First-principles data

crystal, space group, case, method, remark, result
Al₄Sb₃P, #215, -, GGA-PBEsol, -, heat of formation -0.2 eV atom⁻¹
HfTiF₈, #3, -, SevenNet-l3i5+D3(BJ) (machine-learned potential), -, heat of formation -3.5 eV atom⁻¹
Sr₂TiSnO₆, #87, keeping the Sr₂ZrSnO₆ lattice, GGA-PBE, without LO-TO splitting, highest phonon wavenumber at q = 0 (without LO–TO splitting) 670 cm⁻¹
Al₂NP, #156, -, GGA-PBEsol, -, G_VRH 51.62 GPa; Hill-averaged Young's modulus 134.2 GPa; elastic stiffness coefficient c11 173.2 GPa; elastic stiffness coefficient c12 83.81 GPa; elastic stiffness coefficient c13 62.77 GPa; elastic stiffness coefficient c33 248.8 GPa
BaCaTi2O6, P4/mmm, P4/mmm order with 33% unlike pairs, PBE0, doubtful: it includes the strain energy of another functional's geometry, total energy with respect to the Fm-3m-ordered phase -16.82 meV per atom
Hf2TiS3Se3, -, sheet, GGA-PBEsol, -, CBM depth below vacuum 5.5 eV
Mo₂S₃Se, #160, -1% (0001) biaxial strain, GFN1-xTB (tight binding), doubtful: it relaxed to a cell whose proportions differ from the given one's by over 8%, volume per atom 18 Å³ per atom
Ba₂ZrTaO₆, #123, -, LAK, -, N(E) within ~0.2 eV of E_F 0.192 states/eV per atom